DFT results

WMoSe2Te2 [P3m1], applied [11-20]–[0001] shear of +4.5%; optB88-vdW (remark: doubtful: the differences between the cells may be largely numerical noise or rounding); mean electron effective mass: 0.60 m_e
zinc-blende copper monofluoride; DFT (PBE); volume: 14.6 Å³/atom
Ti2VIr3 [P3m1], at 6 GPa; SevenNet-0 (machine-learned potential); volume: 14.5 Å³/atom
Sr2IrO2S2 [I4/mmm]; DFT (PBEsol); lattice constant a: 4.051 Å; lattice constant c: 14.64 Å; density: 6.408 g/cm³; mean distance to the nearest neighbour: 2.341 Å
LaLi2Al3 [P6/mmm]; DFT (PBEsol); volume: 19.0 Å³/atom
HfMoTiO6 [Imm2]; DFT (PBE); net magnetic moment: 0.22 μB/atom
TaNbO4 [Cmmm]; DFT (PBEsol); density of states within about 0.2 eV of the Fermi level: 0.472 states/eV per atom
Au3InBi [P2/m]; DFT (PBE); volume: 24.0 Å³/atom